DFT results

- cubic perovskite SrTaO<sub>3</sub> in Pm-3m, neutral antisite Sr on the Ta sublattice, 40-atom cell, chemical potentials of the pure elements: LAK (remark: doubtful: it includes the strain energy of another functional's geometry) ΔE<sub>f</sub> 1.58 eV
- WC-type NbN in P-6m2, neutral Nb vacancy, 36-atom cell, N-rich: PET-MAD-S 1.6 (machine-learned potential) ΔE<sub>f</sub> 0.15 eV
- Ga<sub>3</sub>AlAs<sub>3</sub>Sb in Pm, neutral Al vacancy, 32-atom cell, chemical potentials of the pure elements: PET-MAD-S 1.6+D3(BJ) (machine-learned potential) ΔE<sub>f</sub> 3.17 eV
- rock-salt scandium nitride in Fm-3m, neutral Sc vacancy, supercell size: 54 atoms, chemical potential limit: Sc-rich: optB88-vdW (remark: doubtful: it includes the strain energy of another functional's geometry) ΔE<sub>f</sub> 9.53 eV
- Be5CdO6 in Cm, neutral Be vacancy (site 3 of 5), 36-atom cell, from the pure elements: GGA-PBEsol (remark: doubtful: it includes the strain energy of another functional's geometry) ΔE<sub>f</sub> 7.86 eV
- 3R-molybdenum diselenide in R3m, neutral Mo vacancy, supercell size: 36 atoms, chemical potential limit: Se-rich: r²SCAN+rVV10 (remark: doubtful: it includes the strain energy of another functional's geometry) ΔE<sub>f</sub> 3.75 eV
- SnCSi<sub>14</sub> in P-42m, neutral Si vacancy (site 5 of 5), 32-atom cell, chemical potentials of the pure elements: GGA-PBE (remark: doubtful: it includes the strain energy of another functional's geometry) ΔE<sub>f</sub> 1.42 eV
- SnSi<sub>7</sub>C<sub>8</sub> in Pm, neutral interstitial Li atom, 32-atom cell, chemical potentials of the pure elements: GGA-PBEsol ΔE<sub>f</sub> 2.06 eV